A vacant hafnium site (Va<sub>Hf</sub>) in orthorhombic HfO<sub>2</sub> (hafnium oxide) (#29) (charge -1, spin 1/2, about C1 symmetry, nucleus: O with 1 O at 1.32 Å and 1 Hf at 2.40 Å, part of the defect and with the most spin) was studied in r2SCAN on HSE06 geometries (remark: the state is in doubt; the electron may be partly the host's own), where its quadrupole coupling eQVzz/h of ¹⁷O equals 16.5 MHz and its net spin on the atom (in its Voronoi cell) equals 0.587 electrons.
Si-terminated ZrSi<sub>2</sub>(021) with one Zr atom 4.3 Å below the surface replaced by Sb (axes c < a < b) was studied in RPBE on rescaled rev-vdW-DF2 geometries (remark: the same calculation in rev-vdW-DF2 missed its lab check on pure metals), where its substitution energy (Sb taken from gaseous SbH3 minus 3/2 H2, Zr returned to solid Zr) equals 3.99 eV.